First-principles data

According to rev-vdW-DF2, Al(CH3)3_ad → Al(CH3)2_ad + CH3_ad on Br-precovered Al3Ti(110) (Al-term., 8.6 Br_ad/nm²) (1.4 nm² cell) (remark: the layer has a lower arrangement that the search missed; the surface itself rearranges; counts from the reactant's rearranged layer; the top may be too high, as its layer is in a higher form than the reactant's; may include a further rebuilding of the surface) has an Al-C bond length in the transition state (breaking bond) of 3.14 angstrom, an imaginary frequency of the transition state (magnitude, rigid slab) of 41 cm⁻¹, a net adsorbate charge at the transition state from Bader analysis of 0.09 e and a ZPE correction to the forward barrier of 0.05 eV.